{"compound": "α-Al₂O₃ (0001) (hydroxylated, bridging OH: 15.3 nm⁻²)", "system": "C atom (in C4H10AlO4; bonded to 3 H and O) of the adsorbed product of the step O-AlMe(OiPr)* + O3 → O-Al(OiPr)(OOOMe)* (earlier: AlMe2(OiPr) monomer binds at O-H and loses Me as CH4), coverage 0.73 per nm²", "method": "r2SCAN+rVV10", "remark": "the product may have lower forms", "bond length C-H [Å]": 1.09, "bond length C-O [Å]": 1.42, "height above the adsorbate-free surface's top heavy atom [Å]": 3.9}